First-principles data

formula; symmetry; measured; theory; result
tetragonal CrSnSbO6; P42nm; -; r2SCAN+U; "density 6.38 g/cm³; energy above competing phases -4 meV/atom"
hexagonal intermetallic SrZn5; P6/mmm; -; r²SCAN; "density 6.31 g/cm³; energy above competing phases 27 meV/atom; cohesive energy 1.76 eV/atom; states at Fermi level 0.33 per eV per atom"
triclinic Sn4TeS3; P-1; -; r2SCAN+rVV10; "density 5.39 g/cm³; energy above competing phases 33 meV/atom; cohesive energy 3.63 eV/atom"
tetragonal intermetallic V2Cu; I4/mmm; -; LDA; "density 7.46 g/cm³; energy above competing phases 201 meV/atom; states at Fermi level 1.83 per eV per atom"
orthorhombic intermetallic Sr2In3; Fdd2; -; r²SCAN; "density 5.39 g/cm³; energy above competing phases 46 meV/atom; cohesive energy 2.71 eV/atom; states at Fermi level 0.44 per eV per atom"
hexagonal CaAs2O6; P63/mcm; -; r²SCAN; "density 4.57 g/cm³; energy above competing phases 6 meV/atom; cohesive energy 4.69 eV/atom"
orthorhombic intermetallic ZrRhCu; Cmcm; -; GGA-PBEsol; "density 9.05 g/cm³; energy above competing phases 18 meV/atom; states at Fermi level 0.68 per eV per atom"
monoclinic intermetallic MgZr8; C2/m; -; r²SCAN; "density 5.99 g/cm³; energy above competing phases 34 meV/atom; cohesive energy 5.22 eV/atom; states at Fermi level 0.83 per eV per atom"
tetragonal Ag2CdGeO4; I-4; -; r²SCAN; "density 6.93 g/cm³; energy above competing phases 72 meV/atom; cohesive energy 3.77 eV/atom"
tetragonal strontium ruthenium arsenide SrRu2As2; I4/mmm; -; rev-vdW-DF2; "density 7.45 g/cm³; energy above competing phases -87 meV/atom; states at Fermi level 0.34 per eV per atom"
monoclinic intermetallic Ni5Cu6; C2/m; -; r²SCAN; "density 9.31 g/cm³; energy above competing phases 50 meV/atom; cohesive energy 4.19 eV/atom; states at Fermi level 0.82 per eV per atom"
tetragonal gallium aluminum phosphide GaAlP2; P-4m2; -; r2SCAN+rVV10; "density 3.25 g/cm³; energy above competing phases 4 meV/atom; cohesive energy 4.09 eV/atom"
tetragonal calcium zirconium manganese silicide CaZrMn4Si4; P4/mmm; -; r²SCAN; "density 5.03 g/cm³; energy above competing phases 45 meV/atom; cohesive energy 4.45 eV/atom; states at Fermi level 0.36 per eV per atom"
α-Pt2Si; -; density 16.268 g/cm³ (X-ray); r²SCAN; "density 14.94 g/cm³; energy above competing phases -75 meV/atom; states at Fermi level 0.24 per eV per atom"
Ag2MgSiSe4; I-4; -; r2SCAN+rVV10; "density 4.90 g/cm³; energy above competing phases 33 meV/atom; cohesive energy 3.57 eV/atom"
tetragonal strontium zinc iridium oxide Sr2ZnIrO6; I4/m; -; r²SCAN; "density 7.10 g/cm³; energy above competing phases -28 meV/atom; cohesive energy 4.91 eV/atom"
rock-salt HfN; Fm-3m; density 14 g/cm³; GGA-PBEsol; "density 14.02 g/cm³; energy above competing phases 19 meV/atom; states at Fermi level 0.30 per eV per atom"
orthorhombic Mg2GaAsN4; Pmn21; -; r²SCAN; "density 4.40 g/cm³; energy above competing phases 14 meV/atom; cohesive energy 4.18 eV/atom"
triclinic lutetium vanadium oxide LuV2O6; P-1; -; r2SCAN+U; "density 5.89 g/cm³; energy above competing phases 65 meV/atom"
CdZnSe2; P-4m2; -; r²SCAN; "density 5.44 g/cm³; energy above competing phases 15 meV/atom; cohesive energy 2.69 eV/atom"
Cu4Zn3Ga2; R-3m; -; r²SCAN; "density 7.98 g/cm³; energy above competing phases 23 meV/atom; cohesive energy 2.95 eV/atom; states at Fermi level 0.25 per eV per atom"
tetragonal gallium sulfide Ga4S; I4/m; -; r2SCAN+rVV10; "density 5.81 g/cm³; energy above competing phases 361 meV/atom; cohesive energy 2.99 eV/atom; states at Fermi level 0.33 per eV per atom"
monoclinic barium strontium oxide BaSr4O5; C2/m; -; r2SCAN+rVV10; "density 5.31 g/cm³; energy above competing phases 17 meV/atom; cohesive energy 5.41 eV/atom"
Cu2ZnSiSe3S; Cm; -; r2SCAN+rVV10; "density 5.08 g/cm³; energy above competing phases 9 meV/atom; cohesive energy 3.76 eV/atom"